Calculated properties

Within r²SCAN-D4//ωB97X-D3(BJ), the product complex of the gas-phase ligand exchange IrCl(CO)3 + BH3 → IrH(CO)3 + BH2Cl (singlet) (remark: not checked against measurements) is found to have an enthalpy relative to the separated reactants at 298 K of -107.8 kJ/mol. the reactant complex of the gas-phase oxygen transfer PtCl2(CO) + N2O → PtOCl2(CO) + N2 (singlet state) was studied in PW6B95-D3(BJ)//ωB97X-D3(BJ) (remark: not checked against measurements; strong spin-orbit coupling is left out), where its enthalpy relative to the separated reactants at 298 K equals -56.8 kJ/mol. Within r²SCAN-D4//ωB97X-D3(BJ), the reactant complex of the gas-phase abstraction Rh(Me-amd)(CO)2 + H → Rh(CH3NC(CH3)NCH2)(CO)2 + H2 (doublet; Me-amd: N,N'-dimethylacetamidinate) (remark: not checked against measurements) is found to have an enthalpy relative to the separated reactants at 298 K of -122.6 kJ/mol. Within PW6B95-D3(BJ)//ωB97X-D3(BJ), the product complex of the gas-phase protolysis Rh(CH2CHCH2)(CO)2 + HCl → RhCl(CO)2 + CH3CHCH2 (singlet) (remark: not checked against measurements) is found to have an enthalpy relative to the separated reactants at 298 K of -86.5 kJ/mol.